Relaxed structures from a DFT study of Hf on Si's site at the Frank partial of interstitial type in Si (Fd-3m)

They can include metastable forms and reference structures, such as a clean host or a free molecule. Learned potentials proposed many of the starting structures, and made any amorphous part.

The defect in the dipole's cell (HfSi623, charge +1), relaxed in r2SCAN:
624
Lattice="20.0514 -20.3168 -0.0005 20.2121 20.3168 -0.0013 0 0 15.3992" pbc="T T T"
Si 25.357 -12.399 0.02
Si 18.647 -9.761 0.018
Si 14.13 -9.145 0.004
Si 20.895 -9.017 0.036
Si 14.143 -6.758 0.041
Si 28.006 3.092 0.024
Si 25.565 6.805 0.026
Si 18.802 9.017 0.034
Si 21.049 9.77 0.012
Si 14.336 12.392 0.022
Si 25.371 -10.056 0.055
Si 27.658 -9.534 0.096
Si 27.652 -7.154 0.108
Si 20.919 -6.668 0.072
Si 29.921 -6.591 0.117
Si 23.197 -5.989 0.09
Si 16.377 -5.892 0.064
Si 23.247 -3.62 0.124
Si 16.391 -3.515 0.113
Si 25.527 -2.92 0.142
Si 11.804 -2.811 0.118
Si 18.67 -2.737 0.12
Si 21.05 2.749 0.113
Si 23.328 3.533 0.097
Si 16.459 3.6 0.131
Si 23.336 5.915 0.053
Si 16.501 5.975 0.093
Si 9.778 6.554 0.128
Si 18.78 6.666 0.07
Si 12.046 7.129 0.113
Si 12.041 9.51 0.096
Si 14.325 10.047 0.056
Si 29.939 -4.203 0.169
Si 25.576 -0.513 0.168
Si 18.723 -0.366 0.181
Si 21.001 0.376 0.175
Si 14.172 2.89 0.161
Si 9.76 4.157 0.175
Si 14.181 0.47 0.274
Si 11.918 -0.297 0.424
Hf 28.064 0.436 0.52
Si 8.296 -1.338 1.473
Si 6.009 -1.134 1.599
Si 33.645 1.16 1.642
Si 31.347 1.391 1.575
Si 35.816 -1.941 1.746
Si 33.7 -1.107 1.677
Si 5.951 1.128 1.661
Si 3.84 1.957 1.744
Si 37.798 1.98 1.746
Si 22.078 18.351 1.736
Si 19.735 -19.146 1.76
Si 17.557 -15.995 1.844
Si 6.383 -4.762 1.841
Si 8.503 -3.633 1.84
Si 31.199 3.704 1.845
Si 33.322 4.805 1.848
Si 22.127 16.01 1.836
Si 19.928 19.159 1.757
Si 24.116 -16.06 1.874
Si 19.753 -15.204 1.86
Si 26.442 -13.254 1.944
Si 13.09 -13.186 1.874
Si 19.752 -12.873 1.9
Si 15.272 -12.221 1.893
Si 21.987 -12.148 1.92
Si 15.279 -9.864 1.927
Si 10.812 -9.56 1.894
Si 17.507 -9.013 1.947
Si 10.859 -7.183 1.889
Si 33.327 -4.739 1.908
Si 35.62 -4.246 1.875
Si 6.363 4.737 1.901
Si 28.843 7.242 1.89
Si 22.198 9.032 1.939
Si 28.886 9.616 1.895
Si 24.423 9.898 1.919
Si 17.706 12.151 1.918
Si 24.43 12.254 1.884
Si 19.94 12.883 1.895
Si 13.254 13.249 1.947
Si 26.613 13.23 1.865
Si 19.933 15.214 1.856
Si 28.741 -10.449 2.025
Si 22.009 -9.813 1.959
Si 24.285 -9.192 1.982
Si 31.005 -7.515 2.034
Si 24.308 -6.831 2.013
Si 17.525 -6.652 1.985
Si 26.589 -6.217 2.037
Si 12.983 -6.026 1.97
Si 19.788 -5.88 2.001
Si 12.972 -3.592 2.033
Si 19.825 -3.516 2.039
Si 22.116 -2.789 2.049
Si 15.234 -2.736 2.045
Si 24.505 2.744 2.011
Si 19.895 3.527 2.034
Si 26.754 3.653 1.987
Si 19.923 5.891 1.997
Si 26.718 6.082 1.965
Si 13.113 6.198 2.042
Si 22.185 6.669 1.975
Si 15.393 6.82 2.015
Si 8.697 7.488 2.038
Si 15.413 9.183 1.982
Si 17.688 9.815 1.956
Si 10.961 10.425 2.024
Si 26.624 -3.814 2.068
Si 22.165 -0.41 2.096
Si 24.453 0.334 2.096
Si 17.58 0.42 2.113
Si 17.606 2.796 2.057
Si 10.795 3.151 2.134
Si 13.076 3.793 2.077
Si 28.924 -3.27 2.17
Si 15.312 -0.342 2.17
Si 10.878 0.715 2.423
Si 29.028 -0.9 2.577
Si 8.824 -0.07 3.336
Si 5.028 -1.922 3.546
Si 30.944 0.075 3.461
Si 32.596 -1.595 3.645
Si 7.15 1.595 3.581
Si 34.644 1.944 3.583
Si 20.75 -18.342 3.689
Si 2.871 -1.156 3.652
Si 36.824 -1.144 3.674
Si 2.837 1.157 3.67
Si 36.797 1.171 3.665
Si 18.914 18.354 3.685
Si 20.828 -16 3.781
Si 23.046 -15.264 3.802
Si 16.47 -15.225 3.777
Si 23.077 -12.95 3.843
Si 16.434 -12.903 3.814
Si 18.646 -12.097 3.83
Si 11.96 -10.221 3.819
Si 9.71 -6.532 3.804
Si 5.179 -4.212 3.756
Si 9.729 -4.143 3.789
Si 32.256 -3.882 3.835
Si 7.444 3.88 3.822
Si 29.973 4.189 3.79
Si 34.513 4.238 3.767
Si 29.991 6.579 3.805
Si 32.128 7.732 3.801
Si 25.579 9.199 3.85
Si 27.739 10.268 3.819
Si 21.051 12.111 3.823
Si 27.785 12.63 3.797
Si 23.262 12.926 3.805
Si 16.616 12.954 3.84
Si 23.222 15.247 3.766
Si 16.641 15.269 3.8
Si 18.857 16.011 3.777
Si 25.359 -12.398 3.87
Si 25.373 -10.055 3.905
Si 18.652 -9.756 3.868
Si 27.66 -9.531 3.947
Si 14.121 -9.159 3.855
Si 20.901 -9.01 3.887
Si 14.139 -6.767 3.892
Si 20.928 -6.659 3.923
Si 23.207 -5.973 3.94
Si 16.374 -5.896 3.914
Si 27.917 2.831 3.925
Si 23.341 3.525 3.934
Si 23.338 5.911 3.9
Si 16.501 5.975 3.942
Si 18.78 6.666 3.918
Si 25.563 6.809 3.884
Si 18.802 9.017 3.883
Si 12.042 9.511 3.947
Si 21.049 9.77 3.861
Si 14.326 10.046 3.906
Si 14.338 12.391 3.872
Si 27.66 -7.149 3.961
Si 29.938 -6.61 3.991
Si 23.254 -3.596 3.974
Si 16.39 -3.517 3.962
Si 25.542 -2.891 3.996
Si 11.803 -2.811 3.968
Si 18.67 -2.738 3.967
Si 18.728 -0.366 4.025
Si 21.01 0.375 4.012
Si 21.057 2.748 3.957
Si 14.172 2.889 4.01
Si 16.459 3.599 3.979
Si 9.76 4.156 4.024
Si 9.778 6.553 3.978
Si 12.046 7.13 3.963
Si 29.955 -4.232 4.052
Si 25.555 -0.467 4.076
Si 14.18 0.469 4.121
Si 11.918 -0.297 4.272
Si 27.83 0.28 4.25
Si 8.293 -1.337 5.323
Si 31.422 1.363 5.411
Si 6.005 -1.134 5.45
Si 5.947 1.128 5.513
Si 33.702 1.148 5.505
Si 19.737 -19.146 5.613
Si 35.871 -1.955 5.622
Si 33.773 -1.115 5.571
Si 3.835 1.956 5.597
Si 37.802 1.981 5.602
Si 22.075 18.353 5.586
Si 19.925 19.16 5.609
Si 24.116 -16.061 5.724
Si 17.56 -15.994 5.696
Si 19.756 -15.203 5.711
Si 13.085 -13.198 5.723
Si 15.268 -12.227 5.742
Si 10.811 -9.567 5.742
Si 10.859 -7.188 5.738
Si 6.382 -4.759 5.692
Si 35.631 -4.255 5.728
Si 8.502 -3.632 5.69
Si 31.193 3.667 5.695
Si 33.312 4.792 5.699
Si 28.84 7.225 5.736
Si 28.888 9.604 5.74
Si 24.428 12.256 5.735
Si 19.939 12.883 5.744
Si 26.61 13.233 5.716
Si 19.933 15.214 5.705
Si 22.126 16.013 5.684
Si 26.442 -13.255 5.794
Si 19.755 -12.871 5.751
Si 21.99 -12.145 5.77
Si 15.277 -9.87 5.777
Si 22.012 -9.809 5.809
Si 24.288 -9.185 5.831
Si 17.505 -9.016 5.796
Si 17.524 -6.654 5.834
Si 12.982 -6.029 5.819
Si 33.336 -4.743 5.757
Si 26.741 3.605 5.85
Si 6.362 4.737 5.751
Si 19.922 5.89 5.845
Si 26.725 6.051 5.802
Si 22.184 6.667 5.822
Si 22.197 9.031 5.788
Si 15.414 9.182 5.831
Si 17.688 9.814 5.805
Si 24.42 9.9 5.769
Si 17.706 12.15 5.768
Si 13.26 13.246 5.8
Si 28.743 -10.45 5.875
Si 31.012 -7.526 5.898
Si 24.312 -6.821 5.862
Si 26.594 -6.207 5.885
Si 19.786 -5.881 5.85
Si 26.629 -3.797 5.916
Si 12.972 -3.593 5.882
Si 19.821 -3.517 5.888
Si 22.11 -2.788 5.9
Si 15.233 -2.737 5.893
Si 22.146 -0.411 5.946
Si 24.482 2.747 5.873
Si 17.606 2.795 5.904
Si 19.896 3.526 5.879
Si 13.077 3.791 5.926
Si 13.114 6.196 5.89
Si 15.394 6.819 5.864
Si 8.697 7.487 5.888
Si 10.964 10.417 5.882
Si 28.908 -3.159 5.973
Si 15.312 -0.343 6.017
Si 24.419 0.349 5.979
Si 17.58 0.419 5.956
Si 10.795 3.15 5.983
Si 28.821 -0.711 6.281
Si 10.879 0.714 6.272
Si 8.825 -0.069 7.184
Si 30.855 0.069 7.243
Si 5.023 -1.919 7.398
Si 7.151 1.594 7.43
Si 34.659 1.943 7.449
Si 20.743 -18.343 7.547
Si 32.537 -1.589 7.467
Si 2.864 -1.156 7.506
Si 36.849 -1.144 7.548
Si 2.832 1.157 7.524
Si 36.809 1.171 7.527
Si 20.829 -16.001 7.632
Si 16.468 -15.225 7.626
Si 5.177 -4.208 7.606
Si 9.729 -4.144 7.637
Si 29.967 4.177 7.638
Si 34.511 4.237 7.617
Si 32.124 7.727 7.649
Si 27.785 12.624 7.643
Si 23.22 15.252 7.616
Si 18.862 16.009 7.629
Si 18.932 18.351 7.551
Si 23.047 -15.263 7.652
Si 16.433 -12.903 7.663
Si 23.078 -12.949 7.692
Si 25.359 -12.396 7.719
Si 18.646 -12.098 7.679
Si 11.958 -10.225 7.668
Si 18.651 -9.757 7.717
Si 14.119 -9.161 7.704
Si 20.9 -9.01 7.736
Si 14.138 -6.77 7.741
Si 9.709 -6.535 7.652
Si 32.253 -3.881 7.675
Si 7.444 3.879 7.672
Si 29.988 6.569 7.652
Si 25.566 6.792 7.724
Si 18.801 9.017 7.733
Si 25.581 9.188 7.692
Si 21.047 9.77 7.709
Si 27.74 10.259 7.663
Si 21.049 12.112 7.673
Si 14.342 12.388 7.723
Si 16.621 12.95 7.694
Si 23.258 12.932 7.652
Si 16.647 15.264 7.655
Si 25.374 -10.052 7.754
Si 27.661 -9.528 7.795
Si 27.657 -7.145 7.807
Si 20.925 -6.659 7.772
Si 29.924 -6.57 7.822
Si 23.205 -5.973 7.789
Si 16.373 -5.898 7.763
Si 23.248 -3.596 7.824
Si 16.387 -3.519 7.811
Si 25.534 -2.888 7.847
Si 11.803 -2.812 7.817
Si 18.666 -2.739 7.816
Si 21.044 2.749 7.809
Si 27.898 2.834 7.798
Si 23.322 3.53 7.792
Si 16.46 3.599 7.828
Si 23.333 5.912 7.751
Si 16.501 5.974 7.792
Si 9.778 6.551 7.827
Si 18.779 6.666 7.767
Si 12.048 7.122 7.814
Si 12.046 9.499 7.798
Si 14.328 10.044 7.756
Si 29.939 -4.167 7.864
Si 25.523 -0.463 7.947
Si 18.717 -0.367 7.873
Si 20.992 0.376 7.861
Si 14.173 2.889 7.859
Si 9.76 4.155 7.874
Si 14.181 0.469 7.97
Si 11.918 -0.297 8.121
Si 27.778 0.312 8.113
Si 8.296 -1.337 9.17
Si 31.369 1.352 9.227
Si 6.008 -1.134 9.298
Si 33.656 1.148 9.342
Si 33.717 -1.115 9.405
Si 5.95 1.128 9.362
Si 3.839 1.957 9.446
Si 22.076 18.352 9.447
Si 19.73 -19.146 9.475
Si 17.559 -15.995 9.547
Si 6.382 -4.759 9.538
Si 8.503 -3.631 9.538
Si 35.829 -1.948 9.464
Si 37.792 1.978 9.47
Si 31.188 3.659 9.542
Si 33.307 4.789 9.548
Si 22.127 16.011 9.539
Si 19.926 19.159 9.476
Si 24.117 -16.061 9.574
Si 19.754 -15.204 9.561
Si 26.442 -13.255 9.643
Si 13.083 -13.201 9.571
Si 19.753 -12.873 9.6
Si 15.266 -12.228 9.59
Si 21.988 -12.146 9.62
Si 15.276 -9.871 9.626
Si 10.81 -9.567 9.59
Si 17.504 -9.017 9.645
Si 10.858 -7.188 9.586
Si 33.334 -4.742 9.6
Si 35.628 -4.253 9.574
Si 6.363 4.736 9.6
Si 28.84 7.223 9.584
Si 22.195 9.033 9.636
Si 28.888 9.603 9.587
Si 24.417 9.906 9.607
Si 17.708 12.149 9.622
Si 24.426 12.26 9.577
Si 19.94 12.882 9.597
Si 13.257 13.247 9.646
Si 26.61 13.234 9.56
Si 19.934 15.214 9.559
Si 28.742 -10.452 9.722
Si 22.01 -9.811 9.658
Si 24.286 -9.188 9.68
Si 31.008 -7.522 9.721
Si 24.307 -6.824 9.711
Si 17.521 -6.656 9.684
Si 26.588 -6.212 9.733
Si 12.981 -6.029 9.668
Si 19.783 -5.883 9.7
Si 12.972 -3.593 9.732
Si 19.815 -3.52 9.738
Si 15.233 -2.737 9.743
Si 24.469 2.751 9.728
Si 19.892 3.527 9.733
Si 26.725 3.621 9.708
Si 19.92 5.891 9.695
Si 26.717 6.062 9.655
Si 13.114 6.195 9.742
Si 22.18 6.67 9.672
Si 15.394 6.819 9.715
Si 8.697 7.486 9.736
Si 15.415 9.182 9.683
Si 17.689 9.813 9.658
Si 10.962 10.419 9.718
Si 26.621 -3.803 9.762
Si 28.898 -3.163 9.817
Si 22.102 -2.791 9.751
Si 22.115 -0.413 9.797
Si 17.576 0.419 9.808
Si 24.374 0.352 9.831
Si 17.603 2.795 9.756
Si 10.796 3.15 9.832
Si 13.077 3.79 9.777
Si 15.309 -0.343 9.867
Si 28.808 -0.712 10.098
Si 10.88 0.714 10.122
Si 8.827 -0.07 11.034
Si 30.82 0.082 11.093
Si 5.033 -1.923 11.248
Si 32.499 -1.585 11.318
Si 7.154 1.595 11.28
Si 34.596 1.931 11.308
Si 20.752 -18.342 11.396
Si 2.878 -1.156 11.356
Si 36.803 -1.145 11.4
Si 2.84 1.157 11.374
Si 36.762 1.169 11.382
Si 18.898 18.354 11.402
Si 20.829 -16.001 11.482
Si 23.047 -15.264 11.502
Si 16.464 -15.23 11.474
Si 23.076 -12.951 11.542
Si 16.43 -12.907 11.512
Si 18.643 -12.1 11.528
Si 11.959 -10.221 11.516
Si 9.71 -6.53 11.499
Si 5.18 -4.212 11.456
Si 9.729 -4.142 11.486
Si 32.253 -3.884 11.52
Si 7.445 3.88 11.522
Si 29.968 4.179 11.485
Si 34.506 4.231 11.465
Si 29.992 6.574 11.5
Si 32.126 7.731 11.496
Si 25.573 9.213 11.532
Si 27.738 10.271 11.506
Si 21.052 12.111 11.524
Si 27.784 12.632 11.489
Si 23.263 12.924 11.504
Si 16.615 12.954 11.544
Si 23.224 15.245 11.467
Si 16.639 15.269 11.505
Si 18.855 16.01 11.48
Si 25.357 -12.399 11.569
Si 25.371 -10.057 11.602
Si 18.649 -9.76 11.566
Si 27.658 -9.537 11.643
Si 14.12 -9.16 11.553
Si 20.897 -9.013 11.585
Si 14.138 -6.768 11.59
Si 20.921 -6.663 11.621
Si 23.2 -5.978 11.639
Si 16.372 -5.898 11.613
Si 27.884 2.855 11.649
Si 23.331 5.919 11.6
Si 16.501 5.974 11.643
Si 18.78 6.665 11.62
Si 25.55 6.83 11.559
Si 18.802 9.016 11.584
Si 12.042 9.509 11.644
Si 21.049 9.77 11.561
Si 14.326 10.047 11.606
Si 14.337 12.392 11.573
Si 27.653 -7.158 11.651
Si 29.925 -6.608 11.653
Si 29.95 -4.228 11.668
Si 23.24 -3.602 11.674
Si 16.387 -3.518 11.662
Si 25.525 -2.899 11.693
Si 11.804 -2.811 11.667
Si 18.666 -2.739 11.668
Si 18.711 -0.367 11.726
Si 20.982 0.377 11.718
Si 21.045 2.751 11.663
Si 14.172 2.889 11.711
Si 23.325 3.535 11.652
Si 16.459 3.599 11.68
Si 9.761 4.156 11.724
Si 9.778 6.553 11.677
Si 12.046 7.129 11.662
Si 25.477 -0.474 11.781
Si 14.182 0.469 11.822
Si 27.717 0.314 11.897
Si 11.919 -0.297 11.972
Si 8.299 -1.338 13.022
Si 6.012 -1.134 13.15
Si 31.277 1.328 13.13
Si 5.954 1.127 13.212
Si 33.584 1.149 13.212
Si 19.73 -19.147 13.315
Si 35.78 -1.938 13.325
Si 33.652 -1.113 13.277
Si 3.844 1.957 13.295
Si 37.792 1.978 13.303
Si 22.079 18.35 13.287
Si 19.93 19.159 13.311
Si 24.117 -16.06 13.424
Si 17.558 -15.996 13.394
Si 19.753 -15.205 13.41
Si 13.083 -13.197 13.418
Si 19.751 -12.874 13.45
Si 15.267 -12.228 13.439
Si 10.812 -9.558 13.437
Si 10.858 -7.182 13.434
Si 6.384 -4.762 13.39
Si 35.617 -4.247 13.426
Si 8.504 -3.633 13.389
Si 31.182 3.662 13.395
Si 33.305 4.789 13.391
Si 28.843 7.248 13.426
Si 28.886 9.62 13.43
Si 24.43 12.254 13.434
Si 19.94 12.882 13.446
Si 26.613 13.23 13.413
Si 19.932 15.214 13.407
Si 22.127 16.009 13.386
Si 26.442 -13.255 13.493
Si 21.986 -12.149 13.469
Si 15.276 -9.869 13.475
Si 22.007 -9.814 13.508
Si 24.284 -9.194 13.529
Si 17.504 -9.017 13.494
Si 17.522 -6.655 13.534
Si 12.982 -6.025 13.518
Si 33.325 -4.738 13.454
Si 26.724 3.702 13.536
Si 6.363 4.737 13.45
Si 19.922 5.891 13.547
Si 26.705 6.111 13.476
Si 22.183 6.671 13.525
Si 22.198 9.033 13.489
Si 15.414 9.183 13.532
Si 17.688 9.814 13.507
Si 24.422 9.898 13.466
Si 17.706 12.151 13.47
Si 13.251 13.25 13.497
Si 28.741 -10.451 13.573
Si 31.003 -7.517 13.578
Si 24.301 -6.833 13.56
Si 26.585 -6.231 13.579
Si 19.784 -5.883 13.55
Si 26.612 -3.827 13.608
Si 12.972 -3.591 13.582
Si 19.82 -3.518 13.589
Si 28.927 -3.274 13.615
Si 22.108 -2.79 13.605
Si 15.234 -2.736 13.594
Si 22.122 -0.408 13.646
Si 17.604 2.796 13.608
Si 24.489 2.756 13.581
Si 19.892 3.527 13.586
Si 13.077 3.793 13.627
Si 13.113 6.198 13.591
Si 15.394 6.82 13.565
Si 8.697 7.487 13.587
Si 10.96 10.424 13.572
Si 15.312 -0.342 13.72
Si 24.383 0.348 13.691
Si 17.579 0.42 13.664
Si 10.796 3.151 13.683
Si 28.576 -0.919 13.838
Si 10.881 0.715 13.972
Si 8.828 -0.07 14.885
Si 30.679 0.094 15.036
Si 5.03 -1.923 15.096
Si 7.155 1.595 15.13
Si 34.617 1.943 15.129
Si 20.751 -18.342 15.239
Si 32.416 -1.57 15.19
Si 2.873 -1.157 15.201
Si 36.826 -1.143 15.227
Si 2.838 1.157 15.219
Si 36.776 1.171 15.217
Si 18.915 18.353 15.237
Si 20.828 -16.001 15.33
Si 16.464 -15.227 15.323
Si 5.18 -4.212 15.305
Si 9.73 -4.144 15.337
Si 34.506 4.238 15.31
Si 30.03 4.33 15.335
Si 30.028 6.671 15.349
Si 32.155 7.776 15.347
Si 27.787 12.626 15.343
Si 23.223 15.246 15.316
Si 18.855 16.01 15.327
Si 23.046 -15.264 15.351
Si 23.076 -12.951 15.392
Si 16.429 -12.905 15.362
Si 18.642 -12.101 15.378
Si 11.971 -10.191 15.367
Si 9.711 -6.533 15.352
Si 32.245 -3.881 15.38
Si 7.445 3.88 15.372
Si 25.582 9.195 15.395
Si 27.742 10.262 15.363
Si 21.052 12.111 15.374
Si 23.262 12.925 15.355
Si 16.615 12.955 15.391
Si 16.637 15.271 15.352
